Calculated properties

GW (G₀W₀@PBEsol) run on Pb2TiO4 in I4/mmm, at 12 GPa finished: computed min. direct gap = 2.199 eV
rev-vdW-DF2 run on WMo3S2Se6 in P-6m2 finished: computed min. direct gap = 0.681 eV
hybrid DFT (HSE06) run on BaScTe2F in P4/mmm finished: computed min. direct gap = 0.955 eV
r²SCAN0 run on Sc2CuAgTe4 in Ima2 finished: computed min. direct gap = 1.956 eV